DFT results

| Compound | Space group | Case | Theory | Remark | Result |
|---|---|---|---|---|---|
| a single Ag adatom on bare MgO(100) | - | - | transition-state theory on rev-vdW-DF2 with r2SCAN+rVV10's prefactor | the same calculation in r2SCAN+rVV10 missed its lab check on barriers | per-path rate constant for hopping in the lowest-barrier direction at 25 °C 5.3e+09 s⁻¹; per-path rate constant for hopping in the lowest-barrier direction at 100 °C 1.4e+10 s⁻¹ |
| molecular O2 interstitial defect in amorphous InZnO (In/Zn = 2/1) | - | mean over sites beside voids | HSE06 (relaxed in HSE06) | a learned potential made the glass; not checked against measurements, and a related check on crystals missed | effective correlation energy U_eff 0.32 eV |
| bare Rh(111) substrate | - | ordered monolayer of the carboxylic acid C3H6O2 (R-COOH → RCOO* + ½ H2, R = ethyl), surface density 4.02 molecules per nm², 1 in each cell | rev-vdW-DF2 | this kind of calculation missed its lab check; such changes were mostly too negative | ΔΦ -1.57 eV |
| amorphous HfAl2O5 | - | reaction Al-O + H2 → Al-H + H-O of one molecule with one Al-O bond, at one 1.73 Å bond picked for a low product, with the attacked Al bonded to 4 O, and the leaving O to 3 Al at angles of 116° and 125° to the bond | PBE0-D3(BJ) on r2SCAN+rVV10 geometries | not checked against measurements; a learned potential made the glass; the search is unsure in glasses with a metal | insertion energy of the intact molecule from the gas phase to a site beside the bond in the empty glass 0.39 eV |
| TaN(100) (cubic, clean, distorted) | - | surface Ta atom (bonded to 5 N, and to C of the adsorbate; 0.6 Å below the adsorbate-free surface's top heavy atom; one of 2 alike) beside intact adsorbed thiophene, at a coverage of 0.65/nm² | PBEsol ΔSCF on r2SCAN+rVV10 geometries | its lab check passed, but had no case like this; the thin slab distorts; the surface is metastable, as it has a lower form; the slab is probably too thin, so it may be 0.4 eV off | EB(Ta 4f7/2) − EB(substrate Ta 4f7/2) -0.23 eV |
| MoF6* dissociation into MoF5* and F* on the Si-terminated (112) surface of tetragonal MoSi2 with 4.8 preadsorbed I atoms per nm² | - | lateral cell area: 1.24 nm² | r2SCAN+rVV10//rev-vdW-DF2 | the same calculation in rev-vdW-DF2 missed its lab check on clean surfaces' barriers; the surface itself rearranges; the layer rearranges into a higher form than its reference, and a lower one may exist; a ligand has nearly left the adsorbed molecule | ETS − EIS, with the adsorbed reactant as initial state 0.27 eV |
| *H2O → *OH + *H on Ir(211) predosed with oxygen to 9.1 atoms nm⁻² | - | lateral cell area: 1.09 nm² | RPBE//rev-vdW-DF2 | the layer rearranges into a lower form than its reference; the layer rearranges into a higher form than its reference, and a lower one may exist; the layer has a lower arrangement that the search missed; the search may have missed a lower arrangement of the layer | Ea of the reverse step, with the products adsorbed apart as the reference 0.67 eV |
| reaction CH3OH* → CH3* + OH* on Mo(110) precovered with 1.1 PhMe per nm² | - | lateral cell area: 1.75 nm² | rev-vdW-DF2 | this method missed its lab check on clean surfaces' barriers; the clean surface's cell may differ in width | transition-state destabilization relative to the clean surface, both energies referenced to the gas (positive = less stable) 0.00 eV |
| Ru(0001) with 0.25 ML of O in hcp hollows, (2×2) | - | band of the symmetric W-F stretch of F bonded to W (one mode per cell) at the reacting site after the step WF6 → WF5* + F*, A_cell = 1.0 nm² | r2SCAN+rVV10 | not checked against measurements; the product may have lower forms | out-of-plane IR intensity per cell 140 km/mol |
| hydroxylated bixbyite Y2O3(111) with 3.1×10¹⁴ cm⁻² bridging OH groups | - | reaction O-H* + InMe3 → O-InMe2* + CH4 (first ligand exchange), lateral cell area of 1.94 nm² | RPBE//r2SCAN+rVV10 | not checked against measurements | pre-reaction adsorption energy, negative when bound -0.41 eV; reaction energy with both reactants and products at infinite separation -0.86 eV; reaction energy ΔE, separated reactants → adsorbed products (before desorption) -0.77 eV; E_des of the gaseous product -0.08 eV |
| GaN | P63mc, No. 186 | recoil event initiated on the nitrogen sublattice, wurtzite phase, primary knock-on atom with 4 Ga nearest neighbors, 192-atom simulation cell, T = 0 K, initial velocity along [0.45 -1 0.55 0.56], 32° from the vector to a nearest neighbor, aimed 1.0 Å wide of the Ga atom 1.6 Å ahead, one 15.7 eV recoil event | RPBE on r2SCAN geometries | not checked against measurements | stored energy E_stored of the displacement damage after structural relaxation 6.96 eV |
| α-cristobalite SiO2(101) surface with 4.9 single silanol groups per nm² | - | band of the antisymmetric Hf-N stretch of N bonded to two C and Hf (mixed with the rock of CH3 bonded to N; symmetric N-C stretch of CH3 bonded to N; one mode per cell) at the reacting site after the step La-O-H* + Hf(NMe2)4 → La-O-Hf(NMe2)3* + HNMe2 (earlier: LaCp3 binds at O-H and loses Cp as CpH, then H2O replaces the grafted group's Cp with OH, releasing CpH (twice)), A_cell = 1.6 nm² | r2SCAN+rVV10 | such values missed their lab check in r2SCAN+rVV10; other bonds also changed, which the equation doesn't show; the product may have lower forms | harmonic frequency ω 540 cm-1; harmonic frequency of the deuterated isotopologue (D replacing H) 480 cm-1 |